bare C54-TiSi2(001), Ti atom (in C9H24N3Ti; bonded to 3 N, and to 2 Si and Ti of the surface) of reacted Ti(NEtMe)4 (split into C9H24N3Ti (on Si and Ti) and C3H8N (on Ti)), coverage 0.64 per nm²
functional: r²SCAN ΔSCF on r²SCAN+rVV10 geometries
remark: its lab check passed, but had no case like this; the thin slab distorts; the surface is metastable, as it has a lower form; its calibration, in a metal, may not carry over; other products may be lower; less sure for a transition metal in a compound
Ti 2p3/2 core-level binding energy (CLBE, Fermi-level reference, aligned to one measured peak): 454.75 eV